Relaxed structures from a DFT study of Nb on Al's site in YAl3N4 (Cm)

They can include metastable forms and reference structures, such as a clean host or a free molecule. Learned potentials proposed many of the starting structures, and made any amorphous part.

A periodic cell (Al26N36NbY9, charge +2), relaxed in r2SCAN with forces of up to 0.30 eV/Å left:
72
Lattice="0 -9.8123 0 9.1326 0 5.0285 -8.6343 -4.9061 5.0669" pbc="T T T"
N 0.151 -8.192 1.325
N 0.159 -4.91 1.335
N 0.151 -1.627 1.325
Al 1.816 -8.127 2.104
Al 1.844 -4.909 2.093
Al 1.815 -1.688 2.104
Al -1.322 -8.186 2.446
Al -1.325 -4.91 2.43
Al -1.322 -1.633 2.447
N -1.205 -9.815 3.43
N -1.191 -6.549 3.416
N 4.713 -4.909 3.43
N -1.194 -3.272 3.417
N 4.723 -8.121 3.465
N 4.725 -1.694 3.466
N -4.614 -9.815 3.973
N 1.295 -8.176 3.96
N -4.626 -6.539 3.966
N 1.289 -4.908 3.956
N -4.63 -3.279 3.966
N 1.293 -1.641 3.959
Al -5.525 -4.91 4.404
Al -5.516 -11.445 4.47
Al 0.402 -9.815 4.468
Al -5.515 -8.185 4.471
Al 6.36 -8.142 4.518
Al 0.409 -6.539 4.463
Al 6.329 -4.909 4.462
Al 0.407 -3.279 4.463
Al 6.36 -1.675 4.519
Y -2.681 -6.574 4.988
Y 3.212 -4.913 5.044
Y -2.684 -3.241 4.986
Y 9.088 -0.003 5.01
Y -8.615 -11.445 5.056
Y -2.679 -9.81 5.051
Y -8.614 -8.187 5.056
Y 3.194 -8.157 5.096
Y 3.191 -1.667 5.094
N -2.581 -11.475 6.391
N 3.359 -9.819 6.387
N -2.581 -8.151 6.393
N 3.362 -6.531 6.407
N -2.534 -4.907 6.373
N 3.359 -3.294 6.406
N -5.818 -11.45 6.529
N 0.089 -9.814 6.506
N -5.819 -8.18 6.53
N 6.029 -8.18 6.492
N 0.101 -6.54 6.51
N -5.795 -4.909 6.539
N 6.033 -4.909 6.493
N 0.102 -3.276 6.511
N 6.031 -1.641 6.494
Al -0.865 -11.452 7.137
Al 5.068 -9.817 7.135
Al -0.865 -8.176 7.138
Al 5.076 -6.536 7.119
Al -0.781 -4.908 7.136
Al 5.073 -3.283 7.119
Al -4.069 -11.391 7.475
Al 1.866 -9.815 7.494
Al -4.069 -8.239 7.476
Al 1.874 -6.552 7.501
Nb -4.016 -4.908 7.541
Al 1.874 -3.268 7.503
N 2.007 -11.447 8.473
N 2.008 -8.185 8.473
N 1.968 -4.911 8.485
N -1.421 -11.449 9.008
N -1.421 -8.18 9.008
N -1.507 -4.907 8.97

A periodic cell (Al26N36NbY9), relaxed in r2SCAN with forces of up to 0.17 eV/Å left:
72
Lattice="0 -9.8123 0 9.1326 0 5.0285 -8.6343 -4.9061 5.0669" pbc="T T T"
Y 0.066 -9.824 0.069
N 0.119 -4.915 1.349
N 0.103 -1.706 1.349
N 0.103 -8.129 1.35
N 2.607 -9.824 1.469
Al 1.773 -8.117 2.117
Al 1.819 -4.915 2.086
Al 1.773 -1.713 2.115
Al -1.368 -8.164 2.457
Al -1.352 -4.915 2.469
Al -1.367 -1.668 2.456
N -1.176 -9.822 3.39
N 4.752 -8.035 3.352
N 4.715 -4.916 3.406
N 4.755 -1.794 3.353
N -1.252 -6.546 3.481
N -1.252 -3.287 3.48
N -4.65 -6.568 3.946
N -4.625 -9.824 3.955
N 7.249 -9.821 4.027
N 1.288 -8.159 3.978
N 1.267 -4.916 3.957
N -4.65 -3.27 3.951
N 1.284 -1.668 3.975
Al 6.324 -4.917 4.44
Al -5.521 -11.447 4.462
Al 0.417 -9.82 4.457
Al -5.518 -8.199 4.462
Al 6.364 -8.166 4.46
Al 0.386 -6.546 4.502
Al -5.508 -4.916 4.474
Al 0.386 -3.286 4.502
Al 6.363 -1.665 4.46
Y -2.669 -9.817 4.974
Y 3.264 -8.205 5.004
Y 3.211 -4.913 5.023
Y 3.26 -1.626 4.995
Y -2.744 -6.472 5.107
Y -2.74 -3.356 5.112
N -2.548 -11.446 6.332
N -2.547 -8.192 6.332
N 3.342 -9.825 6.379
N 3.369 -6.556 6.352
N 3.372 -3.266 6.356
N -5.835 -11.439 6.51
N 0.105 -9.82 6.493
N -5.835 -8.205 6.51
N 6.008 -8.18 6.481
N 0.163 -6.57 6.529
N 6.026 -4.916 6.489
N 0.162 -3.258 6.527
N 6.01 -1.653 6.483
N -2.333 -4.916 6.565
Al -0.851 -11.454 7.11
Al 5.045 -9.825 7.109
Al -0.85 -8.186 7.112
Al 5.057 -6.55 7.116
Al 5.059 -3.28 7.119
Al -0.662 -4.915 7.226
Al -4.045 -11.371 7.428
Al -4.043 -8.27 7.431
Al 1.87 -9.822 7.472
Al 1.914 -6.572 7.487
Nb -4.135 -4.908 7.48
Al 1.916 -3.257 7.489
N 2.009 -11.444 8.474
N 2.011 -8.199 8.473
N 1.988 -4.916 8.463
N -1.412 -11.445 8.982
N -1.415 -8.2 8.981
Y 0.507 -11.437 10.068
Y 0.505 -8.207 10.063

A periodic cell (Al26N36NbY9, atomic moments summing to 1.4 μB), relaxed in r2SCAN with forces of up to 0.20 eV/Å left:
72
Lattice="0 -9.8123 0 9.1326 0 5.0285 -8.6343 -4.9061 5.0669" pbc="T T T"
N 0.13 -8.201 1.317
N 0.13 -1.633 1.318
N 0.147 -4.916 1.361
Al 1.825 -8.198 2.081
Al 1.846 -4.915 2.091
Al 1.824 -1.632 2.082
Al -1.344 -4.917 2.448
Al -1.328 -8.184 2.451
Al -1.328 -1.65 2.452
Nb 4.635 -9.822 2.656
N -1.195 -9.822 3.415
N -1.207 -6.553 3.429
N 4.738 -4.917 3.395
N -1.209 -3.283 3.431
N 4.763 -7.986 3.465
N 4.764 -1.848 3.467
N 1.267 -8.174 3.943
N 1.264 -1.654 3.943
N 7.081 -0.008 3.906
N -4.62 -9.82 3.974
N -4.649 -6.543 3.957
N 1.299 -4.914 3.96
N -4.651 -3.285 3.956
Al 6.341 -4.915 4.439
Al -5.518 -11.452 4.468
Al 0.406 -9.82 4.453
Al -5.517 -8.188 4.469
Al 6.336 -8.119 4.517
Al 0.404 -6.544 4.466
Al -5.552 -4.914 4.466
Al 0.404 -3.286 4.467
Al 6.336 -1.711 4.518
Y 3.205 -11.428 5.029
Y -2.675 -9.821 5.02
Y 3.206 -8.213 5.031
Y -2.714 -6.548 5.018
Y 3.25 -4.915 5.02
Y -2.717 -3.283 5.019
Y -8.595 -11.448 5.067
Y -8.596 -8.197 5.067
N -2.476 -4.916 6.35
N -2.547 -11.457 6.37
N 3.343 -9.822 6.428
N -2.547 -8.186 6.369
N 3.355 -6.546 6.377
N 3.356 -3.284 6.375
N -5.828 -11.453 6.511
N 0.108 -9.821 6.501
N -5.828 -8.189 6.512
N 6.031 -8.178 6.509
N 0.121 -6.558 6.51
N -5.876 -4.916 6.476
N 6.024 -4.915 6.482
N 0.122 -3.271 6.511
N 6.032 -1.651 6.51
Al -0.848 -11.455 7.132
Al 5.053 -9.821 7.123
Al -0.848 -8.186 7.131
Al 5.048 -6.545 7.116
Al -0.796 -4.914 7.111
Al 5.049 -3.284 7.116
Al -4.047 -11.389 7.452
Al 1.864 -9.822 7.5
Al -4.046 -8.257 7.452
Al 1.885 -6.556 7.487
Al 1.886 -3.276 7.486
N 2.006 -11.459 8.476
N 2.006 -8.186 8.477
N 1.961 -4.916 8.474
N -1.383 -11.442 9.01
N -1.382 -8.198 9.008
Y 0.434 -4.917 10.058

A periodic cell (Al26N36NbY9, charge -2, atomic moments summing to 1.3 μB), relaxed in r2SCAN with forces of up to 0.24 eV/Å left:
72
Lattice="0 -9.8123 0 9.1326 0 5.0285 -8.6343 -4.9061 5.0669" pbc="T T T"
N 0.064 -8.102 1.37
N 0.117 -4.913 1.378
N 0.057 -1.727 1.365
Al 1.757 -8.178 2.132
Al 1.825 -4.911 2.109
Al 1.75 -1.649 2.124
Nb 4.281 -9.803 2.367
Al -1.39 -8.151 2.479
Al -1.377 -4.91 2.487
Al -1.392 -1.671 2.477
N -1.22 -9.818 3.411
N 4.849 -8.042 3.421
N 4.737 -4.908 3.422
N 4.845 -1.768 3.41
N -1.291 -6.524 3.502
N -1.291 -3.297 3.503
N -4.649 -9.814 3.935
N -4.659 -6.575 3.909
N -4.662 -3.245 3.909
N 1.182 -8.148 3.989
N 1.255 -4.908 3.978
N 1.184 -1.668 3.982
N 7.346 -9.813 4.056
Al -5.516 -11.449 4.448
Al -5.515 -8.18 4.448
Al 0.367 -9.814 4.478
Al 6.408 -8.183 4.461
Al 0.343 -6.532 4.52
Al -5.509 -4.908 4.457
Al 6.344 -4.907 4.457
Al 0.344 -3.283 4.519
Al 6.405 -1.63 4.457
Y 3.219 -8.211 4.901
Y 3.221 -1.601 4.892
Y -2.713 -9.813 4.991
Y 3.22 -4.902 5.023
Y -8.601 -11.43 5.052
Y -2.78 -6.458 5.158
Y -8.443 -4.913 5.164
Y -2.78 -3.356 5.159
N 3.346 -9.815 6.329
N 3.371 -6.575 6.31
N -6.237 -4.919 6.299
N 3.373 -3.228 6.311
N -2.541 -11.425 6.359
N -2.54 -8.202 6.356
N -5.824 -11.448 6.536
N 0.108 -9.814 6.508
N -5.825 -8.186 6.538
N 6.022 -8.178 6.494
N 0.164 -6.573 6.536
N -2.321 -4.907 6.539
N 6.015 -4.907 6.479
N 0.164 -3.24 6.534
N 6.02 -1.635 6.494
Al -0.843 -11.448 7.126
Al 5.039 -9.813 7.081
Al -0.843 -8.178 7.124
Al 5.048 -6.568 7.099
Al 5.05 -3.245 7.098
Al -0.689 -4.907 7.239
Al -4.007 -11.401 7.493
Al 1.889 -9.815 7.452
Al -4.006 -8.228 7.491
Al 1.922 -6.568 7.455
Al 1.923 -3.246 7.455
N 2.001 -4.906 8.38
N 2.017 -11.434 8.464
N 2.018 -8.193 8.462
N -1.377 -11.421 9.001
N -1.381 -8.203 8.999
Y 0.528 -8.212 10.076

A periodic cell (Al26N36NbY9, charge -2, atomic moments summing to 2.5 μB), relaxed in r2SCAN with forces of up to 0.30 eV/Å left:
72
Lattice="0 -9.8123 0 9.1326 0 5.0285 -8.6343 -4.9061 5.0669" pbc="T T T"
N 0.083 -8.125 1.369
N 0.115 -4.907 1.388
N 0.06 -1.713 1.362
Al 1.821 -8.201 2.083
Al 1.829 -4.902 2.102
Al 1.787 -1.633 2.081
Nb 4.341 -9.772 2.462
Al -1.366 -8.157 2.482
Al -1.383 -4.908 2.48
Al -1.382 -1.67 2.481
N -1.226 -9.82 3.425
N 4.741 -4.918 3.399
N 4.852 -7.982 3.531
N -1.272 -6.526 3.483
N -1.282 -3.295 3.49
N 4.826 -1.815 3.49
N -4.647 -9.811 3.945
N -4.654 -6.542 3.93
N -4.664 -3.273 3.92
N 1.197 -8.155 3.957
N 1.273 -4.905 3.975
N 1.194 -1.661 3.954
N 7.302 -0.003 4.027
Al -5.576 -4.908 4.392
Al 6.349 -4.911 4.438
Al -5.522 -11.455 4.455
Al 0.373 -9.813 4.462
Al -5.521 -8.171 4.457
Al 6.416 -8.159 4.509
Al 0.357 -6.534 4.492
Al 0.35 -3.281 4.494
Al 6.394 -1.653 4.488
Y 3.197 -8.194 4.937
Y 3.196 -1.621 4.932
Y -2.713 -9.814 5.014
Y 3.246 -4.909 5.013
Y -2.776 -13.127 5.144
Y -8.572 -11.43 5.072
Y -8.594 -8.21 5.058
Y -2.755 -6.495 5.128
Y -8.472 -4.916 5.147
N -6.208 -4.936 6.223
N 3.359 -9.814 6.343
N 3.365 -6.565 6.339
N 3.363 -3.251 6.33
N -2.528 -11.417 6.383
N -2.536 -8.203 6.376
N -5.843 -11.425 6.508
N 0.123 -9.812 6.504
N -5.831 -8.185 6.519
N 6.037 -8.176 6.527
N 0.132 -6.569 6.516
N -2.39 -4.912 6.469
N 6.01 -4.908 6.474
N 0.133 -3.245 6.517
N 6.024 -1.639 6.515
Al -0.834 -11.439 7.138
Al 5.048 -9.813 7.095
Al -0.839 -8.186 7.131
Al 5.052 -6.56 7.107
Al 5.048 -3.257 7.101
Al -0.745 -4.907 7.212
Al 1.888 -6.564 7.441
Al 1.889 -3.253 7.439
Al -4.022 -11.435 7.488
Al 1.897 -9.813 7.459
Al -4.016 -8.217 7.498
N 1.956 -4.908 8.356
N 2.016 -11.445 8.452
N 2.016 -8.183 8.457
N -1.343 -11.418 9.017
N -1.365 -8.205 9.006

A periodic cell (Al26N36NbY9, charge -4), relaxed in r2SCAN with forces of up to 0.24 eV/Å left:
72
Lattice="0 -9.8123 0 9.1326 0 5.0285 -8.6343 -4.9061 5.0669" pbc="T T T"
N 0.085 -8.121 1.424
N 0.086 -4.905 1.42
N 0.082 -1.699 1.417
Al 1.822 -4.904 2.11
Nb 4.04 -9.803 2.225
Al 1.815 -8.176 2.178
Al 1.812 -1.632 2.169
Al -1.366 -8.151 2.543
Al -1.415 -4.909 2.517
Al -1.368 -1.669 2.538
N 4.767 -4.912 3.409
N -1.255 -9.818 3.48
N 4.922 -8.02 3.547
N -1.323 -6.507 3.542
N -1.323 -3.31 3.541
N 4.915 -1.79 3.526
N -4.648 -9.812 3.916
N -4.668 -6.597 3.852
N -4.673 -3.223 3.854
N 1.096 -11.484 4.04
N 1.251 -4.904 4.001
N 7.377 -9.814 4.085
N 1.09 -8.137 4.053
Al -5.522 -11.438 4.441
Al -5.518 -8.187 4.44
Al -5.499 -4.907 4.365
Al 0.33 -9.811 4.536
Al 6.444 -8.186 4.521
Al 6.373 -4.909 4.458
Al 6.436 -1.627 4.511
Al 0.306 -6.52 4.565
Al 0.306 -3.289 4.563
Y 3.206 -8.241 4.825
Y 3.203 -1.573 4.812
Y 3.246 -4.902 5.007
Y -8.544 -11.437 5.105
Y -2.751 -9.817 5.054
Y -8.553 -8.194 5.098
Y -2.85 -13.178 5.196
Y -2.849 -6.448 5.198
Y -8.402 -4.908 5.175
N -6.258 -4.915 6.142
N 3.369 -9.817 6.306
N 3.362 -6.601 6.271
N 3.366 -3.2 6.272
N -2.522 -11.438 6.399
N -2.52 -8.194 6.396
N -5.842 -11.389 6.497
N -5.83 -8.228 6.511
N 6.068 -8.186 6.542
N -2.363 -4.906 6.541
N 5.999 -4.907 6.472
N 6.065 -1.627 6.538
N 0.11 -9.813 6.551
N 0.148 -6.557 6.574
N 0.15 -3.255 6.57
Al 5.059 -9.813 7.078
Al 5.045 -6.596 7.067
Al 5.047 -3.218 7.067
Al -0.828 -11.453 7.164
Al -0.828 -8.173 7.162
Al -0.744 -4.905 7.27
Al 1.907 -9.817 7.438
Al 1.921 -6.573 7.431
Al 1.923 -3.242 7.43
Al -3.987 -11.468 7.54
Al -3.984 -8.174 7.537
N 2.011 -4.907 8.334
N 2.017 -11.434 8.451
N 2.019 -8.196 8.452
N -1.311 -11.412 9.044
N -1.32 -8.212 9.041

A periodic cell (Al26N36NbY9, charge -4, atomic moments summing to 1.2 μB), relaxed in r2SCAN with forces of up to 0.29 eV/Å left:
72
Lattice="0 -9.8123 0 9.1326 0 5.0285 -8.6343 -4.9061 5.0669" pbc="T T T"
N 0.108 -8.169 1.425
N 0.11 -4.946 1.4
N 0.065 -1.726 1.391
Al 1.838 -4.935 2.102
Al 1.796 -1.654 2.117
Al 1.818 -8.269 2.213
Al -1.352 -8.165 2.529
Al -1.4 -4.922 2.49
Al -1.377 -1.678 2.51
N 4.769 -4.897 3.393
N -1.25 -9.841 3.469
N 4.902 -8.038 3.524
N -1.317 -6.513 3.512
N -1.298 -3.32 3.504
N 4.894 -1.782 3.533
N -4.65 -6.603 3.836
N -4.659 -3.219 3.847
N -4.643 -9.806 3.923
N 1.265 -4.917 3.988
N 1.138 -1.683 3.996
N 7.377 -9.808 4.069
N 1.065 -8.139 4.069
Al -5.506 -11.442 4.441
Al -5.512 -8.174 4.433
Al -5.47 -4.922 4.388
Al 6.374 -4.901 4.443
Al 0.34 -9.823 4.521
Al 6.437 -8.186 4.504
Al 0.328 -3.299 4.531
Al 6.437 -1.625 4.499
Al 0.302 -6.518 4.555
Y 3.176 -8.22 4.829
Y 3.203 -1.548 4.842
Y 3.257 -4.885 5
Y -8.548 -11.484 5.102
Y -2.741 -9.807 5.051
Y -8.552 -8.225 5.081
Y -2.81 -13.159 5.166
Y -2.828 -6.441 5.189
Y -8.386 -4.939 5.15
N -6.25 -4.984 6.137
N 3.371 -9.787 6.319
N 3.377 -6.578 6.265
N 3.372 -3.187 6.271
N -2.515 -11.43 6.395
N -2.513 -8.184 6.392
N -5.806 -11.428 6.504
N 0.121 -9.819 6.542
N -5.85 -8.23 6.514
N 6.075 -8.186 6.525
N -2.341 -4.88 6.524
N 6.01 -4.9 6.453
N 0.167 -3.24 6.547
N 6.057 -1.62 6.524
N 0.158 -6.549 6.567
Al 5.062 -9.802 7.079
Al -0.818 -8.167 7.15
Al 5.058 -6.59 7.058
Al 5.051 -3.216 7.063
Al -0.82 -11.449 7.155
Nb -4.518 -14.681 7.308
Al -0.724 -4.898 7.256
Al 1.911 -9.808 7.447
Al 1.936 -6.554 7.427
Al 1.935 -3.233 7.429
Al -3.982 -11.45 7.535
Al -3.998 -8.145 7.512
N 2.029 -4.89 8.324
N 2.023 -8.179 8.445
N 2.025 -11.427 8.459
N -1.314 -11.412 9.033
N -1.318 -8.205 9.027

A periodic cell (Al26N36NbY9, charge -3, atomic moments summing to 0.6 μB), relaxed in r2SCAN with forces of up to 0.25 eV/Å left:
72
Lattice="0 -9.8123 0 9.1326 0 5.0285 -8.6343 -4.9061 5.0669" pbc="T T T"
N 0.096 -8.142 1.415
N 0.108 -4.917 1.412
N 0.075 -1.704 1.4
Al 1.832 -4.91 2.12
Al 1.796 -8.171 2.192
Al 1.779 -1.662 2.158
Nb 4.067 -9.792 2.278
Al -1.368 -8.161 2.522
Al -1.399 -4.912 2.507
Al -1.379 -1.67 2.515
N 4.757 -4.907 3.425
N -1.238 -9.825 3.463
N 4.889 -8.043 3.5
N -1.31 -6.519 3.524
N -1.307 -3.307 3.522
N 4.87 -1.764 3.485
N -4.653 -9.809 3.935
N -4.65 -6.575 3.877
N -4.657 -3.242 3.881
N 1.135 -11.488 4.023
N 1.114 -8.134 4.05
N 1.256 -4.906 4
N 7.36 -9.813 4.066
Al -5.516 -4.908 4.349
Al -5.516 -11.447 4.455
Al 0.346 -9.813 4.526
Al -5.517 -8.174 4.453
Al 6.424 -8.183 4.492
Al 6.364 -4.907 4.466
Al 0.32 -3.29 4.547
Al 6.411 -1.626 4.482
Al 0.315 -6.519 4.556
Y 3.208 -8.231 4.855
Y 3.207 -1.581 4.86
Y -2.738 -9.809 5.039
Y 3.242 -4.901 5.021
Y -8.565 -11.448 5.098
Y -8.579 -8.207 5.085
Y -2.809 -13.147 5.193
Y -2.812 -6.458 5.192
Y -8.428 -4.918 5.16
N -6.2 -4.948 6.17
N 3.361 -9.81 6.326
N 3.365 -6.593 6.297
N 3.367 -3.209 6.302
N -2.522 -11.414 6.401
N -2.523 -8.198 6.393
N -5.824 -11.416 6.527
N 0.121 -9.811 6.548
N -5.824 -8.208 6.536
N 6.056 -8.186 6.526
N -2.381 -4.896 6.527
N 6.008 -4.906 6.476
N 6.046 -1.626 6.523
N 0.141 -6.556 6.564
N 0.144 -3.246 6.557
Al 5.053 -9.811 7.086
Al 5.055 -6.585 7.077
Al 5.055 -3.228 7.08
Al -0.828 -11.44 7.162
Al -0.83 -8.177 7.156
Al -0.75 -4.901 7.253
Al 1.907 -6.57 7.437
Al 1.908 -3.239 7.439
Al -3.987 -11.441 7.54
Al 1.906 -9.812 7.46
Al -3.986 -8.189 7.536
N 2 -4.904 8.348
N 2.019 -11.438 8.468
N 2.018 -8.183 8.468
N -1.331 -11.412 9.038
N -1.346 -8.206 9.03

A periodic cell (Al26N36NbY9, charge -3, atomic moments summing to 1.9 μB), relaxed in r2SCAN with forces of up to 0.20 eV/Å left:
72
Lattice="0 -9.8123 0 9.1326 0 5.0285 -8.6343 -4.9061 5.0669" pbc="T T T"
N 0.04 -8.098 1.388
N 0.102 -4.93 1.396
N 0.064 -1.713 1.389
Al 1.741 -8.166 2.138
Al 1.817 -4.923 2.113
Al 1.787 -1.646 2.124
Al -1.4 -8.147 2.505
Al -1.392 -4.918 2.497
Al -1.381 -1.669 2.507
N -1.233 -9.816 3.45
N 4.745 -4.888 3.392
N 4.833 -8.046 3.497
N -1.304 -6.518 3.518
N -1.288 -3.306 3.512
N 4.885 -1.786 3.532
N -4.665 -13.028 3.885
N -4.676 -6.606 3.871
N -4.643 -9.817 3.956
N 1.164 -8.143 3.993
N 1.258 -4.911 3.989
N 1.174 -1.669 3.988
N 7.355 -9.805 4.08
Al -5.519 -8.188 4.446
Al 6.345 -4.892 4.443
Al -5.517 -11.448 4.458
Al 0.362 -9.814 4.489
Al 6.394 -8.186 4.489
Al 0.325 -6.525 4.538
Al -5.455 -4.912 4.497
Al 0.339 -3.289 4.533
Al 6.429 -1.63 4.51
Y 3.197 -8.222 4.917
Y 3.215 -1.571 4.893
Y -2.72 -9.813 5.046
Y 3.241 -4.89 5.008
Y -8.615 -11.436 5.059
Y -8.566 -8.208 5.083
Y -2.829 -6.441 5.176
Y -8.423 -4.908 5.176
Y -2.8 -3.385 5.154
N 3.363 -6.565 6.297
N -6.276 -4.875 6.298
N 3.367 -3.213 6.304
N -2.544 -11.456 6.376
N 3.363 -9.813 6.356
N -2.525 -8.185 6.387
N 0.111 -9.817 6.515
N -5.87 -8.22 6.519
N 6.027 -8.182 6.524
N 6.006 -4.903 6.475
N 6.046 -1.628 6.537
N -5.833 -11.453 6.552
N 0.173 -6.566 6.555
N -2.329 -4.902 6.561
N 0.17 -3.245 6.552
Al -0.843 -11.458 7.134
Al 5.054 -9.815 7.107
Al -0.83 -8.167 7.148
Al 5.04 -6.574 7.091
Al 5.045 -3.23 7.094
Nb -4.389 -4.938 7.345
Al -0.702 -4.908 7.266
Al -3.996 -11.429 7.531
Al 1.89 -9.821 7.463
Al -4.019 -8.145 7.496
Al 1.936 -6.554 7.469
Al 1.936 -3.254 7.469
N 2.026 -4.904 8.398
N 2.014 -11.435 8.475
N 2.015 -8.196 8.455
N -1.381 -11.417 9.003
N -1.334 -8.205 9.027

A periodic cell (Al26N36NbY9, charge -3, atomic moments summing to 3 μB), relaxed in r2SCAN with forces of up to 0.16 eV/Å left:
72
Lattice="0 -9.8123 0 9.1326 0 5.0285 -8.6343 -4.9061 5.0669" pbc="T T T"
N 0.06 -8.115 1.391
N 0.099 -4.911 1.401
N 0.06 -1.708 1.392
Al 1.809 -8.182 2.089
Al 1.819 -4.908 2.105
Al 1.81 -1.634 2.09
Al -1.376 -8.153 2.516
Al -1.394 -4.909 2.492
Al -1.376 -1.665 2.517
N 4.743 -4.908 3.378
N -1.238 -9.815 3.468
N -1.28 -6.515 3.505
N -1.28 -3.303 3.507
N 4.856 -8.003 3.603
N 4.857 -1.81 3.602
N -4.668 -6.561 3.9
N -4.67 -3.25 3.899
N -4.646 -9.811 3.966
N 1.181 -8.151 3.972
N 1.277 -4.906 3.986
N 1.179 -1.661 3.972
N 7.341 -9.812 4.058
Al -5.542 -4.906 4.411
Al 6.35 -4.906 4.43
Al -5.526 -11.451 4.465
Al 0.366 -9.813 4.483
Al -5.525 -8.173 4.465
Al 6.419 -8.175 4.533
Al 0.349 -6.529 4.512
Al 0.349 -3.285 4.513
Al 6.42 -1.638 4.534
Y 3.192 -8.214 4.938
Y 3.192 -1.599 4.937
Y 3.262 -4.907 5.005
Y -8.574 -11.431 5.085
Y -2.727 -9.813 5.063
Y -8.573 -8.203 5.086
Y -2.791 -13.136 5.152
Y -2.788 -6.491 5.153
Y -8.439 -4.911 5.169
N -6.27 -4.909 6.199
N 3.362 -6.57 6.322
N 3.362 -3.244 6.32
N -2.528 -11.439 6.401
N 3.372 -9.814 6.369
N -2.527 -8.188 6.403
N -5.869 -11.415 6.505
N 0.119 -9.812 6.519
N -5.869 -8.211 6.507
N 0.144 -6.565 6.534
N -2.376 -4.906 6.504
N 6.001 -4.906 6.478
N 0.144 -3.247 6.534
N 6.046 -8.181 6.557
N 6.045 -1.631 6.557
Al 5.061 -9.812 7.123
Al 5.047 -6.57 7.1
Al 5.046 -3.242 7.099
Al -0.833 -11.451 7.154
Al -0.832 -8.173 7.154
Al -0.74 -4.906 7.243
Al 1.902 -6.559 7.448
Nb -4.363 -4.908 7.364
Al 1.902 -3.254 7.447
Al -4.025 -11.488 7.514
Al 1.897 -9.813 7.468
Al -4.025 -8.14 7.514
N 1.976 -4.906 8.358
N 2.013 -11.442 8.46
N 2.013 -8.184 8.46
N -1.339 -11.417 9.029
N -1.34 -8.206 9.029

A periodic cell (Al26N36NbY9, charge -1, atomic moments summing to 0.6 μB), relaxed in r2SCAN with forces of up to 0.23 eV/Å left:
72
Lattice="0 -9.8123 0 9.1326 0 5.0285 -8.6343 -4.9061 5.0669" pbc="T T T"
Y 0.097 -9.821 0.077
N 0.076 -8.115 1.346
N 0.076 -1.715 1.345
N 0.121 -4.915 1.358
N 2.516 -0.009 1.404
Al 1.759 -8.153 2.107
Al 1.821 -4.915 2.093
Al 1.759 -1.675 2.107
Al -1.38 -8.158 2.461
Al -1.358 -4.915 2.469
Al -1.379 -1.671 2.461
N -1.186 -9.82 3.39
N 4.789 -8.02 3.371
N 4.724 -4.917 3.399
N 4.795 -1.814 3.37
N -1.261 -6.539 3.478
N -1.262 -3.291 3.477
N -4.662 -6.568 3.941
N -4.659 -3.263 3.942
N -4.629 -9.821 3.965
N 7.266 -9.822 4.038
N 1.254 -8.158 3.966
N 1.266 -4.915 3.963
N 1.251 -1.671 3.966
Al 6.33 -4.917 4.438
Al -5.517 -11.451 4.466
Al 0.408 -9.822 4.452
Al -5.517 -8.191 4.466
Al 6.376 -8.167 4.473
Al 0.374 -6.542 4.5
Al -5.498 -4.913 4.528
Al 0.375 -3.287 4.5
Al 6.376 -1.665 4.47
Y -2.673 -9.823 4.978
Y 3.242 -8.236 4.963
Y 3.22 -4.912 5.019
Y 3.245 -1.593 4.954
Y -2.756 -6.454 5.119
Y -2.753 -3.381 5.123
N -2.543 -11.452 6.331
N -2.542 -8.195 6.328
N 3.374 -6.565 6.336
N 3.374 -3.259 6.337
N 3.337 -9.823 6.391
N -5.837 -11.445 6.518
N 0.107 -9.823 6.497
N -5.836 -8.199 6.519
N 6.007 -8.18 6.488
N 0.181 -6.583 6.529
N -2.28 -4.921 6.548
N 6.02 -4.915 6.484
N 0.178 -3.251 6.527
N 6.008 -1.649 6.488
Al -0.847 -11.461 7.109
Al 5.037 -9.822 7.112
Al -0.847 -8.185 7.108
Al 5.046 -6.554 7.116
Al 5.047 -3.273 7.116
Al -0.632 -4.918 7.229
Al -4.037 -11.378 7.431
Al -4.034 -8.265 7.433
Al 1.872 -9.823 7.477
Al 1.933 -6.57 7.485
Nb -4.099 -4.908 7.523
Al 1.932 -3.26 7.484
N 1.994 -4.914 8.448
N 2.014 -11.447 8.478
N 2.015 -8.199 8.476
N -1.401 -11.439 8.983
N -1.4 -8.207 8.983
Y 0.51 -11.432 10.069
Y 0.51 -8.211 10.068
